{"compound": "monoclinic La2Cu5PdAl", "space_group": "Cm, #8", "method": "PET-OMat-S (machine-learned potential)", "compression modulus [GPa]": 81}
{"compound": "orthorhombic La2SnO5", "space_group": "Pbam, #55", "method": "HISS", "compression modulus [GPa]": 171}
{"compound": "orthorhombic Nb2SnPb3", "space_group": "Fdd2, #43", "method": "r²SCAN", "compression modulus [GPa]": 93}
{"compound": "trigonal Ca6S2OCl6", "space_group": "P-31m, #162", "method": "MACE-MPA-0+D3(BJ) (machine-learned potential)", "compression modulus [GPa]": 28}
{"compound": "cubic NaHgPbSb", "space_group": "F-43m, #216", "method": "LDA", "compression modulus [GPa]": 44}
{"compound": "tetragonal VMoNi12Ga2", "space_group": "I4/mmm, #139", "method": "PET-OMat-S (machine-learned potential)", "compression modulus [GPa]": 194}
{"compound": "monoclinic Pb3SnSe2Te2", "space_group": "Cm, #8", "method": "PBEsol", "compression modulus [GPa]": 47}
{"compound": "trigonal YScAu2Ga2", "space_group": "P-3m1, #164", "method": "PBEsol", "compression modulus [GPa]": 106}